Calculations on HfSe2S in P-1 with r2SCAN yield an enthalpy of formation of -1.25 eV per atom.
Calculations on chalcopyrite MgSiP2 in I-42d with r2SCAN yield a calculated density of 2.28 g/cm^3, a formation energy with respect to competing phases of -76 meV atom⁻¹ and an E_coh of 3.82 eV per atom. When MgSiP2 (I-42d) is measured, the density is 2.296 g/cm³ (chalcopyrite, X-ray).
Calculations on monoclinic Cs2Cu4Gd4S9 in C2/m, no. 12 with r2SCAN yield a K_0 of 42 GPa.
Calculations on rhombohedral ordered SrSe0.5S0.5 in R-3m, no. 166 with r2SCAN yield a calculated density of 4.07 g/cm^3, a formation energy with respect to competing phases of 6 meV atom⁻¹ and an E_coh of 4.68 eV per atom.
Calculations on the (001) surface of tetragonal lanthanum copper oxytelluride in P4/nmm, no. 129 with r2SCAN yield a γ_surf of 0.67 J m-2.
Calculations on the (100) surface of monoclinic Hf5N2 in C2/c, no. 15 with r2SCAN yield a γ_surf of 2.31 J m-2.
With the bands' velocities (r2SCAN, with PBEsol's spin-orbit correction), we obtain for monoclinic C3W2Y2 in C2/m, no. 12 a r²SCAN intraband plasma frequency with spin-orbit coupling correction, if any of 2.80 eV.
With optB86b-vdW, we obtain for monoclinic silver carbonate a calculated density of 6.10 g/cm^3 and a formation energy with respect to competing phases of -54 meV atom⁻¹. Experimentally, it has a density of 6.08 g/cm³ (298 K).
With phonons at Γ and the response to a field (r2SCAN+rVV10), we obtain for corundum-type indium sulfide a total (electronic + ionic) dielectric constant passed to AMSET of 18.1 and an effective phonon energy for polar optical scattering of 36 meV.
With r2SCAN, we obtain for Sr7Bi3O2 in I4/mmm a bandwidth of hyperbolic dispersion of 0.00 eV, a metric chroma (C*) of 11, a L* of 60, an a* (CIE 1976 L*a*b*) of -4, a CIE b* of -10 and a lowest principal plasma energy of 1.23 eV.
Calculations on the (0001) surface of rhombohedral O12Tl6W in R-3, no. 148 with r2SCAN yield a γ_surf of 0.53 J m-2.
With r2SCAN, we obtain for the (0001) surface of rhombohedral Bi6NbO12 in R-3, no. 148 (remark: perhaps lowered by a distortion) a γ_surf of 0.38 J m-2.
Calculations on β-zinc phosphate with r2SCAN+rVV10 yield a K_0 of 114 GPa.
With r2SCAN+rVV10, we obtain for SrGeSe2 in Pmc21 an enthalpy of formation of -1.29 eV per atom.
Calculations on monoclinic AgAlCdTe3 in Cm, no. 8 with HSE06 yield an average volume per atom of 32.4 A^3/atom.
With r2SCAN, we obtain for trigonal ordered Mg0.125Cd0.875O in P3m1, no. 156 a r2SCAN Boltzmann-transport lattice thermal conductivity κ_l along the best-conducting direction at 300 K of 7.66 W/m·K.
With r2SCAN, we obtain for rhombohedral Co8GaZr3 in R3m, no. 160 a calculated density of 8.35 g/cm^3, a formation energy with respect to competing phases of 64 meV atom⁻¹, an E_coh of 5.03 eV per atom and a DOS at E_F of 0.98 per eV per atom.
With r2SCAN, we obtain for orthorhombic Cu2MnSe4 in Imma, no. 74 a magnetic moment of 0.40 μ_B/atom.
Calculations on monoclinic K2LiO4V in C2/m, no. 12 with r2SCAN yield an enthalpy of formation of -2.45 eV per atom.
Calculations on double perovskite strontium yttrium tantalate with r2SCAN yield an enthalpy of formation of -3.47 eV per atom.
Calculations on tetragonal In5Ir in I4/mcm, no. 140 with PBEsol yield a K_0 of 80 GPa.
Calculations on chalcopyrite CuGaTe2 in I-42d with r2SCAN+rVV10 yield an average volume per atom of 27.0 A^3/atom.
Calculations on MoPd2 in Immm with r2SCAN+rVV10 yield an intraband plasma frequency for a-axis polarisation of 7.10 eV, a plasma frequency ω_p along b of 5.20 eV, a c-axis plasma frequency of 4.52 eV and an ω_p (maximum over directions) of 7.10 eV.
With r2SCAN, we obtain for the (114) surface of tetragonal Ir2Nb in I41/amd, no. 141 a γ_surf of 2.69 J m-2.